Crystal  Symmetry  Method  Result
trigonal U₂H₂IBr₃  P3m1  r2SCAN+rVV10  electron effective mass for density of states calculations 2.2 m₀; effective conduction band density of states (300 K) 8.1e+19 per cm³; energy offset of the next same-spin conduction band 0.04 eV; hole effective mass mh* 33 m₀; hole DOS effective mass 16 m₀; hole effective density of states (Nv) at 300 K 1.6e+21 per cm³
orthorhombic La₅CoAu₂  Pbam  DFT-r2SCAN  net magnetization 0.00 μ_B/atom
tetragonal Co₃Ni₁₂Rh  P4/mmm  DFT-r2SCAN  saturation magnetization 1.06 T; spin polarization at EF -71 %
tetragonal YCrPt₆  P4/mmm  DFT-r2SCAN  DOS at EF with SOC 1.16 per eV per atom; spin-orbit-corrected cohesive energy E_coh 5.43 eV atom⁻¹
ZnF2·4H2O  Pca21  r2SCAN+rVV10  E_form -1.39 eV atom⁻¹
monoclinic Sr₃CaTi₄O₁₂  C2  r2SCAN shifted to the HSE06 gap  RI (long-wavelength limit) 2.22; electronic contribution to the dielectric constant 4.93; index of refraction at 589 nm 2.31; long-wavelength refractive-index anisotropy 0.010; birefringence at 589 nm 0.014; V-number 19
FrCuS3  C2/c  r2SCAN+rVV10 shifted to the HSE06 gap  refractive index nb at 589 nm 2.51; real part of the refractive index at 589 nm with the electric field 44° off the a axis 2.55; refractive index at 589 nm at 22° to the c axis 3.17
triclinic AuNpCl₆  P1̄  r2SCAN+rVV10  electron effective mass for density of states calculations 17 m₀; effective conduction band density of states (300 K) 1.7e+21 per cm³; energy offset of the next same-spin conduction band 0.18 eV; hole effective mass mh* 6.3 m₀; hole DOS effective mass 7.5 m₀; hole effective density of states (Nv) at 300 K 5.2e+20 per cm³
monoclinic Cu₂Ag₃Zn₄  C2/m  DFT-r2SCAN  bulk elastic modulus 114 GPa
orthorhombic Ag₂SnGeS₄  Pmn2₁  DFT-r2SCAN  Vzz(Ag) 4.06 ×10²¹ V/m²; EFG asymmetry (Ag) 0.98; Vzz(Sn) -10.9 ×10²¹ V/m²; EFG asymmetry (Sn) 0.00; Vzz(Ge) 3.36 ×10²¹ V/m²; EFG asymmetry (Ge) 0.95
tetragonal NiRh₂InC  P4/mmm  DFT-r2SCAN  number of 3d electrons per nickel atom in filled states 8.8; DOS-weighted average of E − EF over occupied Ni 3d states -2.02 eV; number of 4d electrons per rhodium atom in filled states 8.1; DOS-weighted average of E − EF over occupied Rh 4d states -3.21 eV; number of 5s electrons per indium atom in filled states 1.1; DOS-weighted average of E − EF over occupied In 5s states -7.23 eV
Ba2Ho(BO3)2Cl  P21/m  DFT-r2SCAN  bulk elastic modulus 78 GPa
monoclinic Ba₃In₂Se₆  C2/c  r2SCAN+rVV10  band gap pressure coefficient 20.8 meV/GPa; theoretical band-gap deformation potential dE_g/d ln V -0.64 eV; theoretical slope of the minimum direct gap vs. ln(V/V0) -0.64 eV; bulk modulus 30.9 GPa
hexagonal Tm₃Ni₇B₂  P6₃/mmc  DFT-r2SCAN  width of the hyperbolic frequency range 0.00 eV; average imaginary part of the interband relative permittivity (800–2500 nm) 46
monoclinic Na₂Zn(PO₄)(OH)  P2₁/c  DFT-r2SCAN  modulus of rigidity 24.9 GPa; E-modulus 65.2 GPa; Poisson's ratio 0.31; density ρ 3.16 g/cm3; bulk modulus 56.3 GPa; Ranganathan–Ostoja-Starzewski anisotropy index 0.23
rhombohedral Li₄Sc₃GaS₈  R3̄m  DFT-HSE06  theoretical bandgap energy 1.67 eV